compound & system & method & remark & reaction energy for separately adsorbed reactants and products [eV] \\
\hline
the reaction BHOC(CH3)(CHC(CH3)(O))* → acac* + BH* on Mo(111) & acac: acetylacetonate & r2SCAN+rVV10//rev-vdW-DF2 & not checked against measurements & -0.28 \\